gas-phase reaction Al(dmae)3 → Al(dmae)2 + dmae, dmae: 2-dimethylaminoethoxo / a collision-limit estimate on r²SCAN-D4//PBE0-D3(BJ) (remark: not checked against measurements) / log₁₀ of the upper-bound high-pressure-limit rate coefficient in s⁻¹ at 200 °C: -29.8 / log₁₀ of the upper-bound high-pressure-limit rate coefficient in s⁻¹ at 300 °C: -20.9 / log₁₀ of the upper-bound high-pressure-limit rate coefficient in s⁻¹ at 400 °C: -14.6
fluorinated wurtzite ZnO(10-10) with 11.9 F/nm², reaction Zn* + 2 F* + 2 iPrOH(g) → Zn vacancy + Zn(OiPr)2(g) + 2 HF(g) at a top Zn atom (originally bonded to 4 F and 1 O), 1.34 nm² cell / HSE06-D3(BJ)//r²SCAN+rVV10 (remark: r2SCAN+rVV10 missed its lab check on which materials etch; the surface is metastable, as it has a lower form) / total reaction energy per atom removed: 3.21 eV
tetragonal (P42/nmc) Hf0.5Zr0.5O2, clamped to the polar phase's (001) plane at -2% biaxial strain, in its own lowest orientation, one quasi-random Hf16Zr16O64 cell / DFT (PBEsol) (remark: the same calculation in r2SCAN+rVV10 missed its lab check; functionals disagree widely) / orientationally averaged static dielectric constant, clamped cell: 60.5 / total (electronic + ionic) out-of-plane dielectric constant at fixed strain, with the fourfold axis normal to the film: 18.5 / smallest principal value of εr^S (static): 18.5 / intermediate principal value of the clamped static dielectric tensor: 67.7 / largest eigenvalue of the static dielectric tensor at fixed strain: 95.4
HfCl4 on the (001) face of fluorinated monoclinic HfO2 with 7.6 bridging F/nm², coverage 0.95 per nm², intact / RPBE-D3//r²SCAN+rVV10 (remark: not checked against measurements; one of several forms of this termination; the surface is metastable, as it has a lower form) / adsorption energy (negative if bound): -1.71 eV
gas-phase dissociative ionization e⁻ + TiF(NMe2) → Ti(NMe2) + F⁺ + 2 e⁻ / B2GP-PLYP-D3(BJ)//ωB97X-D3(BJ) (remark: not checked against measurements; a ground state's spin is unsure) / minimum energy thermochemically required for the reaction at 0 K: 23.93 eV
(2×1) Si(100) with H on every dimer atom, one each, plus 1.7 adsorbed HCl per nm², 1.18 nm² cell / r²SCAN+rVV10 (remark: a rebuilt layer, which a real surface needn't reach) / pre-modification mean Bader charge of surface Si that becomes bonded to 1 added Cl: 0.68 e / mean net atomic charge (Bader) after modification, surface Si with 1 added Cl neighbours: 0.65 e / average initial length of the Si–Si back bonds left unbroken by the modification, for surface Si atoms that bond to 1 added Cl: 2.373 Å / final mean length of surviving Si–Si back bonds at surface Si coordinated by 1 added Cl: 2.378 Å
SiH3/Ru(10-15) adsorption system / rev-vdW-DF2 (remark: some starts fell apart, so it may be short-lived) / d_min(Si–Ru), adsorbate Si to surface Ru: 2.38 Å / d_min(H–Ru), adsorbate H to surface Ru: 1.73 Å / max. Si-H bond length (adsorbate): 1.79 Å
N_O in a-InGaZnO4 (cooling rate 270 K/ps), at an O site originally bonded to Ga at 1.88 Å, In at 2.08 Å, Zn at 2.28 Å, In at 2.36 Å / r2SCAN meta-GGA (remark: a learned potential made the glass; not checked against measurements, and a related check on crystals missed; a single hole may be bound too weakly; one site in one model; includes a lasting rearrangement of the glass) / (1+/0) donor level below the conduction band: 1.14 eV / (1+/0) donor level above the valence band: 0.34 eV
aqueous-phase reaction between SiH2F(GeH3) and H2O forming SiHF(OH)(GeH3) and H2, undissociated molecules at 1 mol/L in pure water, no explicit solvent / ωB97M-V/C-PCM//B3LYP-D4 (remark: checked against only a few measurements) / Gibbs free energy of reaction at 25 °C: -89.7 kJ mol⁻¹
Rh in Fm-3m, free-standing 0.4 nm thick (110) film, 3 atomic layers, 300 K, current along [001] / PBEsol + non-self-consistent spin-orbit coupling on rescaled r²SCAN geometries (remark: not checked against measurements; functionals differ widely on its moments; run without spin, though it may be magnetic) / ballistic conductance per unit width: 6.72 G₀/nm / ballistic conductance per unit cross-sectional area: 1.30 ×10¹⁵ S/m² / area-normalized ballistic conductance relative to bulk: 0.554 / bulk-normalized conductivity (CRTA, same τ as bulk): 0.253
EtSH adsorbed on Si0.5Ge0.5(100), with OH on each dimer's Si and H on its Ge, on alternate sides of the row, coverage 0.82 per nm², intact / r²SCAN+rVV10 (remark: not checked against measurements; one random arrangement of the alloy) / adsorption energy (negative if bound): -0.58 eV
AlH3(N(CH3)3) adsorbed on Al-terminated θ-CuAl2(001) precovered with 1.1 acac per nm², 1.83 nm² cell, acac: acetylacetonate / rev-vdW-DF2 / total net Bader charge summed over the adsorbate atoms: -0.68 e / adsorption-induced work function shift Δφ: -0.59 eV / maximum harmonic vibrational wavenumber of the adsorbate: 3046 cm^-1
lone palladium (Pd) atom on free-standing pristine monolayer h-BN, lattice stretched 4% in both in-plane directions, where it lands / r²SCAN+rVV10 (remark: this method missed its lab check) / d⊥ from the sheet mid-plane: 2.03 Å
GaAs (space group F-43m) doped with 6.9×10²⁰ cm⁻³ Te occupying 3.12% of the As sublattice, periodic array of neutral dopants, at the undoped r2SCAN lattice, no spin-orbit coupling / TASK on r²SCAN geometries (remark: the same calculation in HSE06 missed its lab check) / computed band-gap change ΔEg for jellium electron doping of the pure host to the same carrier concentration: -0.015 eV
gaseous SbOBr3, name: tribromooxoantimony / binary-encounter-Bethe (BEB) theory on Hartree-Fock orbitals with an ωB97M-V threshold (remark: not checked against measurements) / total ionisation cross section σ_ion for 12 eV electrons: 0.645 Å² / total ionisation cross section σ_ion for 15 eV electrons: 2.75 Å² / total ionisation cross section σ_ion for 20 eV electrons: 6.82 Å² / total ionisation cross section σ_ion for 30 eV electrons: 11.9 Å² / total ionisation cross section σ_ion for 50 eV electrons: 15.7 Å² / total ionisation cross section σ_ion for 70 eV electrons: 16.3 Å²
α-Al2O3 in R-3c, P on O's site, charge +5, P relaxed off the site, like an interstitial beside a vacancy, no free-carrier scattering, 1e20 defects/cm³, 300 K, relaxation-time approximation / PBEsol (partly with r²SCAN force constants) + T-matrix and Boltzmann transport (remark: the same calculation in r2SCAN missed its lab check on dopants that give free carriers; the defect's scattering is probably a little low) / 50% accumulation frequency of the lattice thermal conductivity: 3.6 THz / phonon mean free path ℓ at which the normalised accumulated κ is 50%: 44 nm